First-principles data

Formula & Symmetry & System & Theory & Maximum dynamically screened moment of a d shell in the paramagnetic state [Bohr magnetons] & Largest instantaneous d-shell moment m_inst [Bohr magnetons] & Quasi-particle mass in units of the bare band mass \\
\hline
FeAl & Pm-3m & +1.5% shear strain between [001] and [110] & PBEsol+DMFT & 0.588 & 1.730 & 1.732 \\